{"compound": "AlIn₃ScTe₆Y", "space_group": "C2", "method": "HSE06", "remark": "doubtful: it includes the strain energy of another functional's geometry", "energy of mixing from YSc2In3Te6 and YAl2In3Te6 in the C2/m structure [meV/atom]": 6.878}